Computed values

When the aqueous half-reaction [MoF3(OH)2(H2O)]⁻ + H⁺ + e⁻ ⇌ [MoF3(OH)(H2O)2]⁻ is calculated with ωB97M-V/SMD//B3LYP-D4 with no outer waters (remark: this method missed its lab check; the method's mean absolute error on like measurements is 0.49 V), the standard reduction potential on the SHE scale is -0.36 V.
When the aqueous half-reaction [MoF(OH)3(H2O)2] + H⁺ + e⁻ ⇌ [MoF(OH)2(H2O)3] is calculated with ωB97M-V/C-PCM//B3LYP-D4 with no outer waters (remark: the same calculation in ωB97M-V/SMD missed its lab check), the standard reduction potential on the SHE scale is -0.36 V.
We ran ωB97M-V/SMD//B3LYP-D4 with no outer waters on the electrode reaction [TeO(OH)$_5$]⁻ + 2 H⁺ + 2 e⁻ = [TeO$_2$(OH)]⁻ + 3 H$_2$O in water (remark: this method missed its lab check; the method's mean absolute error on like measurements is 0.49 V) and found that its standard reduction potential on the SHE scale is 1.03 V.
When the aqueous half-reaction [MoCl(OH)3(H2O)2] + H⁺ + e⁻ ⇌ [MoCl(OH)2(H2O)3] is calculated with PBE0-D3(BJ)/SMD//B3LYP-D4 with 12 explicit outer waters (remark: the method's mean absolute error on like measurements is 0.19 V), the standard reduction potential on the SHE scale is -0.04 V.
When the aqueous half-reaction [MoO2F3(OH)]²⁻ + H⁺ + e⁻ ⇌ [MoOF3(OH)2]²⁻ is calculated with PBE0-D3(BJ)/SMD//B3LYP-D4 with no outer waters (remark: the same calculation in ωB97M-V/SMD missed its lab check; the method's mean absolute error on like measurements is 0.38 V), the standard reduction potential on the SHE scale is 0.15 V.
We ran PBE0-D3(BJ)/SMD//B3LYP-D4 with no outer waters and a literature proton hydration energy on the aqueous half-reaction [Cu(C6H4O2)(H2O)2] + e⁻ ⇌ [Cu(C6H5O2)(OH)]⁻ + H2O (ligand, in any protonation state: catecholate) (remark: the same calculation in ωB97M-V/SMD missed its lab check; the method's mean absolute error on like measurements is 0.38 V; a ligand is largely a radical, so the oxidation state is only formal) and found that its standard reduction potential on the SHE scale is 0.19 V.
We ran PBE0-D3(BJ)/SMD//B3LYP-D4 with 12 explicit outer waters on the aqueous half-reaction [WO(OH)(H2O)4]²⁺ + e⁻ ⇌ [W(OH)3(H2O)3]⁺ (remark: the method's mean absolute error on like measurements is 0.19 V) and found that its standard reduction potential on the SHE scale is -0.74 V.
We ran ωB97M-V/SMD//B3LYP-D4 with 12 explicit outer waters on the aqueous-phase redox equilibrium [Ir(OH)$_3$(H$_2$O)$_3$]⁺ + e⁻ ⇌ [Ir(OH)$_3$(H$_2$O)$_3$]⁰ (remark: the method's mean absolute error on like measurements is 0.19 V) and found that its standard reduction potential on the SHE scale is 0.82 V.
We ran ωB97M-V/SMD//B3LYP-D4 with 12 explicit outer waters on the aqueous half-reaction [Ce(SO4)2(H2O)5] + H2O + e⁻ ⇌ [Ce(SO4)2(H2O)6]⁻ (ligand, in any protonation state: sulfate) (remark: the method's mean absolute error on like measurements is 0.19 V) and found that its standard reduction potential on the SHE scale is 1.86 V.
When the aqueous half-reaction [Ru(C4H4O6)(H2O)4]⁺ + e⁻ ⇌ [Ru(C4H4O6)(H2O)3] + H2O (ligand, in any protonation state: L-tartrate) is calculated with r2SCAN-D4/SMD//B3LYP-D4 with no outer waters and a literature proton hydration energy (remark: the same calculation in ωB97M-V/SMD missed its lab check; the method's mean absolute error on like measurements is 0.26 V), the standard reduction potential on the SHE scale is -0.27 V.
When the aqueous half-reaction [Ru(OH)4(H2O)2] + H⁺ + e⁻ ⇌ [Ru(OH)3(H2O)3] is calculated with ωB97M-V/C-PCM//B3LYP-D4 with no outer waters (remark: the same calculation in ωB97M-V/SMD missed its lab check), the standard reduction potential on the SHE scale is 0.68 V.
When the aqueous half-reaction [MoO3F(OH)]²⁻ + H2O + e⁻ ⇌ [MoO2F(OH)3]³⁻ is calculated with ωB97M-V/SMD//B3LYP-D4 with no outer waters and a literature proton hydration energy (remark: this method missed its lab check; the method's mean absolute error on like measurements is 0.49 V), the standard reduction potential on the SHE scale is -1.63 V.
When the aqueous half-reaction [VO(OH)(H2O)4]²⁺ + H⁺ + e⁻ ⇌ [VO(H2O)5]²⁺ is calculated with ωB97M-V/SMD//B3LYP-D4 with no outer waters (remark: this method missed its lab check; the method's mean absolute error on like measurements is 0.49 V), the standard reduction potential on the SHE scale is 1.84 V.
We ran ωB97M-V/SMD//B3LYP-D4 with 12 explicit outer waters on the aqueous half-reaction [RuO2F(OH)2]⁻ + H2O + 2 H⁺ + 2 e⁻ ⇌ [RuF(OH)4(H2O)]⁻ (remark: the method's mean absolute error on like measurements is 0.19 V; a closed shell was kept, though an open one is lower; a structure keeps a stray imaginary mode) and found that its standard reduction potential on the SHE scale is 1.43 V.
We ran r2SCAN-D4/SMD//B3LYP-D4 with 12 explicit outer waters on the aqueous half-reaction [Sn(HPO4)(OH)4(H2O)]²⁻ + 2 H⁺ + 2 e⁻ ⇌ [Sn(HPO4)(OH)2]²⁻ + 3 H2O (ligand, in any protonation state: phosphate) (remark: the method's mean absolute error on like measurements is 0.30 V) and found that its standard reduction potential on the SHE scale is 0.01 V.
When the aqueous half-reaction [CoF3(H2O)3] + e⁻ ⇌ [CoF3(H2O)2]⁻ + H2O is calculated with ωB97M-V/C-PCM//B3LYP-D4 with no outer waters and a literature proton hydration energy (remark: the same calculation in ωB97M-V/SMD missed its lab check), the standard reduction potential on the SHE scale is 1.58 V.